## hexagonal boron nitride, Va_B defect, at the measured lattice, charge -2, spin 1/2, about Cs symmetry, nucleus: B with 3 N at 1.40 to 1.49 Å, 1.4 Å from the atom with the most spin, mean of 2 alike
DD-PBE0 on HSE06 geometries results
isotropic ¹¹B hyperfine coupling a: 9.73 MHz
axial ¹¹B hyperfine coupling b (A∥ = a + 2b): 5.09 MHz
quadrupole coupling eQVzz/h of ¹¹B: 3.47 MHz
net spin on the atom (in its Voronoi cell): 0.011 electrons